Computed values

[PBEsol] AlTi3C2 MAX phase, +3% [0001] uniaxial strain, lateral dimensions fixed: average nearest-neighbor distance = 2.237 Å, shortest bond length from Al to its first coordination sphere = 2.962 Å, longest Al–X distance (X = first-shell neighbor) = 3.051 Å
[LDA] rhombohedral NbTaK2O6 [R3m], (0001) in-plane biaxial strain of -2.25% (remark: doubtful): average nearest-neighbor distance = 2.068 Å, shortest bond length from K to its first coordination sphere = 2.728 Å, longest K–X distance (X = first-shell neighbor) = 2.870 Å, strain along the (0001) plane normal = 1.809 %
[r2SCAN] hexagonal VSiC2 [P63mc], same cell size and shape as ZrSiC2: average nearest-neighbor distance = 2.029 Å, avg. NN distance at the V site (4 neighbors) = 2.078 Å
[PBEsol] monoclinic SnGe2O6 [C2], (010) in-plane biaxial strain of +2% (remark: doubtful): average nearest-neighbor distance = 1.790 Å, shortest bond length from O to its first coordination sphere = 1.762 Å
[PBE] orthorhombic ZnSiN2 [Pna21], +2.25% shear strain between [010] and [001]: average nearest-neighbor distance = 1.828 Å, shortest bond length from N to its first coordination sphere = 1.743 Å, longest N–X distance (X = first-shell neighbor) = 1.768 Å
[r2SCAN] PtS, two-dimensional crystal: average nearest-neighbor distance = 2.317 Å, separation of the outermost nuclei along the surface normal = 3.742 Å, unit-cell parameter a = 3.612 Å, avg. NN distance at the S site (3 neighbors) = 2.317 Å
[PBE] cubic Ti2LaCaO6 [Fm-3m], same cell size and shape as CaLaRu2O6: average nearest-neighbor distance = 2.138 Å, avg. NN distance at the Ti site (6 neighbors) = 1.975 Å
[PBE] rhombohedral PbCdFe4Mn2 [R-3m], same cell size and shape as Mn2Fe4CdGe: average nearest-neighbor distance = 2.523 Å, avg. NN distance at the Pb site (8 neighbors) = 2.567 Å
[PBEsol] ScAlN2 [Pna21], -2.25% biaxial strain in the (100) plane, other dimensions held: average nearest-neighbor distance = 1.902 Å, shortest bond length from N to its first coordination sphere = 1.845 Å, longest N–X distance (X = first-shell neighbor) = 2.148 Å
[r2SCAN+D3(BJ)] monoclinic VNb2TaO10 [Pm], +1.5% [100] uniaxial strain, lateral dimensions fixed: average nearest-neighbor distance = 1.818 Å, shortest bond length from Ta to its first coordination sphere = 1.810 Å, longest Ta–X distance (X = first-shell neighbor) = 2.155 Å
[r2SCAN] Au2Pb [Fd-3m], +1.6% biaxial strain in the (001) plane, other dimensions held: average nearest-neighbor distance = 3.027 Å, shortest bond length from Pb to its first coordination sphere = 3.346 Å, longest Pb–X distance (X = first-shell neighbor) = 3.522 Å
[r2SCAN] hexagonal CuMgO2 [P-6m2], (0001) in-plane biaxial strain of +1% (remark: doubtful: the k-mesh, or the interpolation on it, may be too coarse): average nearest-neighbor distance = 2.021 Å, shortest bond length from Cu to its first coordination sphere = 2.021 Å, longest Cu–X distance (X = first-shell neighbor) = 2.044 Å